DFT results

Crystal	Space group	System	lab value	Method	Remark	Energy of formation [eV per atom]
trigonal Y3ScC2Se2	P3m1	-	-	r²SCAN+D3(BJ)-ATM	doubtful: it includes the strain energy of another functional's geometry	-1.44
trigonal Ta2Ti3Ru7	P3m1	-	-	MS0	doubtful: it includes the strain energy of another functional's geometry	-0.26
MoRu2Si	P4/mmm	-	-	r²SCAN-L	doubtful: it includes the strain energy of another functional's geometry	-0.29
tetragonal Ta3Mo5	I4mm	-	-	LDA	doubtful: it includes the strain energy of another functional's geometry	-0.12
tetragonal SrAu5Ga	I-4m2	-	-	r2SCAN	-	-0.44
rhombohedral Na2TeI6	R-3	-	-	PBEsol+D3	-	-1.10
Ba2As5P	Cm	-	-	r2SCAN	-	-0.78
tetragonal TaMn4Al3	P4/mmm	-	-	MACE-MPA-0 (machine-learned potential)	-	-0.27
hexagonal MoNi2	P6/mmm	-	-	BLYP	doubtful: it includes the strain energy of another functional's geometry	-0.02
orthorhombic Ni5Si	Pmmn	-	-	MACE-MPA-0 (machine-learned potential)	-	-0.27
Ag3Cu7	P4/mmm	-	-	r2SCAN	-	0.05
orthorhombic GeSSe	Pmm2	-	-	MS1	doubtful: it includes the strain energy of another functional's geometry	-0.25
V4Cr5	I4/mmm	-	-	PBEsol	-	-0.06
tetragonal Ti2MoAl	P4/mmm	-	-	HSE06	doubtful: it includes the strain energy of another functional's geometry	-0.37
triclinic AuGaBrI3	P1	-	-	HSE06+D3(BJ)	doubtful: it includes the strain energy of another functional's geometry	-0.70
hexagonal BaCu2Si	P63/mmc	-	-	HSE06	doubtful: it includes the strain energy of another functional's geometry	-0.27
hexagonal KZnP	P63/mmc	-	-	PBEsol	-	-0.45
tetragonal VSiSb	P4/nmm	-	-	HSE06	doubtful: it includes the strain energy of another functional's geometry	-0.38
tetragonal Au5Ag4Al	P4/mmm	-	-	HSE06	doubtful: it includes the strain energy of another functional's geometry	-0.13
monoclinic Na4MgGe2Se6	C2	-	-	SevenNet-l3i5 (machine-learned potential)	-	-0.89
In5BN3P3	P3m1	-	-	PBEsol	-	0.06
orthorhombic La3Ir3Ga2	Cmcm	-	-	HSE06	doubtful: it includes the strain energy of another functional's geometry	-0.81
Hf4C2AsTe	P-6m2	-	-	SevenNet-l3i5 (machine-learned potential)	-	-0.94
monoclinic InGa6P4Sb3	Cm	-	-	PET-OMat-S (machine-learned potential)	-	-0.22
trigonal HfZr3C2	P-3m1	-	-	MS-B86bl	doubtful: it includes the strain energy of another functional's geometry	-0.67
rhombohedral Au4In2Sb	R-3m	-	-	LDA	doubtful: it includes the strain energy of another functional's geometry	0.06
orthorhombic TiSnS3Se	Imm2	-	-	PET-OMat-S (machine-learned potential)	-	-0.76
monoclinic V9Mo	C2/m	-	-	MACE-MPA-0 (machine-learned potential)	-	-0.04
monoclinic Mo2Se3Te	Pm	nanosheet, 1-layer-thick film	-	rMS-RPBEl	doubtful: it includes the strain energy of another functional's geometry	-0.48
monoclinic tantalum pentoxide	C2/m	-	Ta2O5 (phase not stated): formation enthalpy = -2048 kJ/mol (298 K)	OFR2	doubtful: it relaxed to a cell whose proportions differ from the given one's by over 8%	-2.75
orthorhombic IrRuRh4Ni2Al8	Imm2	-	-	RPA@r²SCAN	-	-0.90
orthorhombic Pb3SnSe4	Cmmm	-	-	HSE06	-	-0.55